First-principles data

| compound | space group | method | remark | magnetization M [μ_B/atom] |
|---|---|---|---|---|
| PbBiVO5 | C2/m | r²SCAN | - | 0.00 |
| LaMn2AuTe2O12 | C2/c, No. 15 | r2SCAN+U | - | 0.00 |
| CeNb3O9 | Pna21, No. 33 | r²SCAN | the magnetic order is undecided | 0.08 |
| BaZrIr4Al3 | P4/mmm | r²SCAN | - | 0.00 |
| Ga2TaSbO8 | Imm2, No. 44 | r²SCAN | - | 0.00 |
| Cs2Zn5Te6 | P-4m2, No. 115 | r2SCAN+rVV10 | - | 0.00 |
| Ca3Cd2As2Se2 | Pnnm | r²SCAN | - | 0.00 |
| MgHfB3 | R-3m | r²SCAN | - | 0.00 |
| Ba3Be2Si2 | R-3m, No. 166 | rev-vdW-DF2 | - | 0.00 |
| Sc2CBr | P63/mmc, No. 194 | r²SCAN | - | 0.00 |
| Li4Ta7TeO22 | R-3, No. 148 | r2SCANh | - | 0.00 |
| LaNiO3 | P21/m, No. 11 | r²SCAN | - | 0.00 |
| RbAlCl4 | Pnma, No. 62 | r2SCAN+rVV10 | - | 0.00 |
| ScHfTiC2 | P-3m1 | r²SCAN | the magnetic order is undecided | 0.03 |
| Ca4CdO5 | R-3m | HSE | - | 0.00 |
| Ba4V2O8Te | R-3m | r²SCAN | - | 0.00 |